Q: What does HSE06 on r2SCAN geometries give for an O atom (bonded to 2 In and 2 Zn at 1.97 to 2.23 Å) in amorphous InGaZnO4 of low density (4.75 g/cm³) (defect-free, quenched sample 2) (remark: such values missed their lab check; a learned potential made the glass)?
A: The nuclear quadrupole coupling constant C_Q of ¹⁷O is 4.60 MHz.